Computed values

Calculations on monoclinic AuAgCoY8 (Cm) with PET-OMat-S (machine-learned potential) yield a modulus of rigidity (Hill average) of 19.08 GPa, a Hill Young's modulus EH of 50.94 GPa, a highest Γ-point phonon frequency of the simulation cell of 168.9 1/cm, a formation energy referenced to the C2/m phases of Y8CoAg2 and Y8CoAu2 of 0.600 meV per atom, a Poisson's ratio from the Hill-averaged bulk and shear moduli of 0.335 and a longitudinal sound velocity vl (polycrystalline) of 3.552 km s⁻¹. Calculations on monoclinic GaBaLiP2 (C2/m) with LDA (remark: doubtful: it includes the strain energy of another functional's geometry) yield a formation energy from the elements of -0.83 eV atom⁻¹. With PBEsol, we obtain for tetragonal AlNi8 (I4/mmm) a softest optical mode frequency at q = 0 (negative if unstable) of 186.2 1/cm. With r2SCAN, we obtain for triclinic AlGaMgS3Se (P1) an orientationally averaged effective hole mass (harmonic average) of 1.328 mₑ. Calculations on tetragonal AgRhBa2N (P4/mmm) with r2SCAN yield a volume per atom of 25.3 Å3/atom. Calculations on the tetragonal CuAg2Mg (100) surface (I4/mmm) (4.0 Å thick layer) with HSE03 yield a calculated bandgap of 0.00 eV. Calculations on the hexagonal Zr2N2Te (11-20) surface (P6_3/mmc) (5.5 Å thick layer) with LDA yield an ionisation energy of 5.56 eV. Calculations on the trigonal ordered Hg0.25Zn0.75Se (11-20) surface (P3m1) (4.1 Å thick layer) with optB88-vdW yield an ionisation energy of 6.15 eV. With HSE06, we obtain for TiPd4Au3 (I4/mmm) a near-Fermi-level density of states (DOS, window half-width ≈ 0.4 eV) of 0.387 states/eV per atom. With MS0, we obtain for a neutral vacant Ta site (site 3 of 7) in orthorhombic ordered Ta0.8125Nb0.1875 (Amm2) (32-atom supercell) (remark: doubtful) a near-Fermi-level density of states (DOS, window half-width ≈ 0.4 eV) of 1.200 states/eV per atom. With vdW-DF3-opt1, we obtain for the trigonal ZrHfSbAs (11-20) surface (P-3m1) (9.7 Å thick layer) (remark: doubtful: it includes the strain energy of another functional's geometry) an E_surf of 1.67 J m⁻². With r²SCAN+rVV10, we obtain for the monoclinic NiPtSb4 (110) surface (P2/m) (6.3 Å thick layer) an ionisation energy of 4.75 eV. Calculations on the orthorhombic CuAuBa2 (110) surface (Amm2) (9.7 Å thick layer) with PET-OMat-S (machine-learned potential) yield an E_surf of 0.35 J m⁻². Calculations on a (010)-oriented surface of lapieite (NiCuSbS3) (3.7 Å thick layer) with r2SCAN yield an ionisation energy of 5.33 eV. With PBEsol, we obtain for a neutral vacant La site in hexagonal LaBaTe2 (P6_3/mmc) (32-atom supercell) a near-Fermi-level density of states (DOS, window half-width ≈ 0.4 eV) of 0.401 states/eV per atom. Calculations on tetragonal CoFeBaP2 (I-4m2) with HSE06 yield a near-Fermi-level density of states (DOS, window half-width ≈ 0.2 eV) of 0.255 states/eV per atom. With r²SCAN+SOC, we obtain for the tetragonal Cu4Au (110) surface (I4/m) (4.1 Å thick layer) (remark: doubtful: it includes the strain energy of another functional's geometry) an E_surf of 1.71 J m⁻². Measurements on Cu0.8Au0.2 (alloy) find a mean surface energy of 1.16 J/m² (1123 K). Calculations on tetragonal Fe2ErSi2 (I4/mmm) with PBEsol yield a near-Fermi-level density of states (DOS, window half-width ≈ 0.4 eV) of 1.752 states/eV per atom, a spin polarization near the Fermi level of -64.64 % and a maximum local spin moment of 2.634 Bohr magnetons. Calculations on the rhombohedral Ga3B2NP4 (11-20) surface (R3m) (5.2 Å thick layer) with r²SCAN+SOC (remark: doubtful: the gap is so narrow that the bands may be crossed or inverted) yield a calculated smallest direct gap of 0.154 eV. With HSE03, we obtain for the orthorhombic Ga2PtMgSr (100) surface (Imm2) (8.7 Å thick layer) a calculated bandgap of 0.00 eV. Calculations on the tetragonal AlCu2Co2 (001) surface (I4/mmm) (7.1 Å thick layer) with BEEF-vdW yield a work function Φ of 4.68 eV. Calculations on K2NiF4-type ZrBa2O4 with ωB97X yield a calculated bandgap of 9.78 eV. With HSE06, we obtain for the rhombohedral AlCu2PtSc4 (11-20) surface (R-3m) (6.9 Å thick layer) a work function Φ of 3.70 eV. With r2SCAN, we obtain for the tetragonal SnMg2SiP4 (100) surface (I-4) (8.7 Å thick layer) an ionisation energy of 5.09 eV. Calculations on orthorhombic ordered In0.5Al0.5Se (Pmn2_1) with PBEsol yield a ρ of 5.236 g/cm^3, a mean nearest-neighbour (NN) spacing of 2.504 angstrom, a unit cell dimension a of 3.950 angstrom, a b-axis lattice constant of 4.500 angstrom, a unit-cell edge length c of 10.70 angstrom and a mean interatomic distance between aluminum and its 4 nearest neighbouring atoms of 2.522 angstrom. Calculations on the hexagonal SnIn (11-20) surface (P-6m2) (4.9 Å thick layer) with optPBE-vdW (remark: doubtful: the cells may differ in a second way, such as a distortion that only some of them made, so their differences needn't come from the stated change) yield a work function Φ of 4.06 eV. Calculations on orthorhombic InAl3PAsSb2 (Amm2) with PBEsol yield a formation energy from the elements of -0.20 eV atom⁻¹. With GAM, we obtain for the rhombohedral Co6Ru (10-11) surface (R-3) (8.3 Å thick layer) a work function Φ of 4.17 eV. With HISS, we obtain for the tetragonal Zn4RuSc2 (100) surface (P4/nmm) (6.7 Å thick layer) a near-Fermi-level density of states (DOS, window half-width ≈ 0.2 eV) of 0.354 states/eV per atom. With HSEsol, we obtain for ZrSiO4 (C2/c) a calculated bandgap of 5.91 eV. Measurements on ZrSiO4 (amorphous) find a band gap of 6.0 eV. With BEEF-vdW, we obtain for a thin (110)-oriented layer of InFeZr2 (thickness: approx. 9 Å, indexing: ordered cell, substitution: Sn for outermost In) a near-Fermi-level density of states (DOS, window half-width ≈ 0.2 eV) of 0.686 states/eV per atom. With LDA, we obtain for cubic Cu4TiMg (F-43m) a near-Fermi-level density of states (DOS, window half-width ≈ 0.4 eV) of 0.664 states/eV per atom.